First-principles data

| compound | space group | case | functional | remark | result | lab value |
|---|---|---|---|---|---|---|
| DyVO4 | I41/amd | - | PBEsol+SOC | - | largest spin moment on one atom 4.773 μB; largest orbital moment on one atom, in size 2.831 μB | ordered moment = 9 μB (for Dy, 1.85 K) |
| Hf₃Ru₂Ir | No. 123 | - | GGA-PBEsol | - | formation energy -0.79 eV/atom | - |
| Pd₂AlCu | No. 47 | SL with (m, n) = (3, 3) | SG4 | - | volume 13.5 Å³/atom | - |
| GdLuCu₂Si₂ | No. 164 | SL with (m, n) = (1, 1) | PBEsol+SOC | - | density of states within about 0.4 eV of the Fermi level 0.456 states/eV per atom; largest spin moment on one atom 6.774 μB; largest orbital moment on one atom, in size 0.037 μB | - |
| SrNi₂GaSi | No. 129 | - | optB88-vdW | doubtful: it includes the strain energy of another functional's geometry | formation energy -0.51 eV/atom | - |
| Sc₈FeRuCo₂ | No. 89 | SL with (m, n) = (1, 1) | PET-OMat-S (machine-learned potential) | - | bulk modulus 84 GPa | - |
| SrCaMgH₆ | No. 164 | SL with (m, n) = (2, 2) | DFT-LDA | doubtful | electron effective mass 0.41 m_e | - |
| KCuC₂ | No. 131 | - | HSE06+BSE | - | binding energy of the lowest direct exciton 0.949 eV; energy of the lowest bright exciton 2.509 eV; onset of strong absorption (10 per μm) 2.433 eV | - |
| Fe₂Co₂Ni₃Pd₃ | No. 6 | SL with (m, n) = (1, 1) | GGA-PBEsol | - | volume 12.0 Å³/atom | - |
| Au₄In₄BiSb | No. 164 | SL with (m, n) = (1, 1) | revTPSS | doubtful: it includes the strain energy of another functional's geometry | formation energy -0.05 eV/atom | - |
| ordered CuSi₀.₅Ge₀.₅AsS | No. 160 | SL with (m, n) = (2, 2) | DFT-LDA | - | density of states within about 0.4 eV of the Fermi level 0.083 states/eV per atom | - |
| Rh₃Ni | No. 221 | - | MACE-MPA-0 (machine-learned potential) | - | volume 13.6 Å³/atom | - |